First-principles data

formula & space group & theory & result \\
\hline
hexagonal TaMoRu3Ag3 & #187 & DFT (r2SCAN) & density 12.26 g/cm3; mean nearest-neighbour (NN) spacing 2.765 angstrom; unit-cell edge length a 5.597 angstrom; length of lattice vector c 4.512 angstrom; average distance from the Ag site to its 12 nearest neighbors 2.788 angstrom \\
tetragonal KLiZnSe2 & #119 & DFT (r2SCAN) & density 3.856 g/cm3; mean nearest-neighbour (NN) spacing 2.714 angstrom; unit-cell edge length a 4.101 angstrom; length of lattice vector c 13.80 angstrom; average distance from the Zn site to its 4 nearest neighbors 2.512 angstrom \\